First-principles data

Ni3Se4O10Cl2 (C2/m, No. 12), Ga_{Se}, substitution level 1/8 | r2SCAN meta-GGA (remark: not the ground state) | substitutional energy -0.85 eV
Sr2MgTeO6 (C2/m, No. 12), S_{O} (5-fold site), substitution level 1/24 | MS1 (remark: doubtful: it includes the strain energy of another functional's geometry) | substitutional energy 4.02 eV